DFT results

the BaMgNiF6 (10-11) surface (space group No. 163) (F termination above Ni and F, from the bulk band edges) was studied in r2SCAN+U, where its ionization potential equals 7.50 eV.
The (10-12) surface of LaCuZnP2 (space group P3m1) (ending in P over Zn, from the bulk band edges) was studied in HSE06, where its ionization potential equals 4.33 eV.
The (001) surface of Sr2LaSbO6 (space group P21/c) (ending in O over O and LaSb, from the bulk band edges) was studied in r2SCAN, where its ionization potential equals 5.40 eV.
The (0001) surface of Ba2SrTeO6 (space group R-3) (ending in half a plane of Sr over Ba, from the bulk band edges) was studied in HSE06, where its ionization potential equals 4.11 eV.
Within HSE06, the wurtzite-stannite Cu2HgGeS4 (010) surface (space group No. 31) (2 S termination above 2 Cu, from the bulk band edges) is found to have an ionization potential of 5.75 eV.
Within HSE06, the (10-17) surface of GeAs2Se4 (space group R-3m) (ending in Se over GeAs2Se2, from the bulk band edges) is found to have an ionization potential of 4.95 eV.
Within r2SCAN+U, the LiCeP4O12 (20-1) surface (space group No. 15) (O termination above O and P, from the bulk band edges) is found to have an ionization potential of 6.79 eV.
When the (100) surface of GaP (F-43m) is measured, the ionisation energy is 5.65 eV ((100) face, cleaned and annealed surface, UV photoemission). the GaP (100) surface (half a layer of Ga termination above P, from the bulk band edges) was studied in HSE06, where its ionization potential equals 5.26 eV.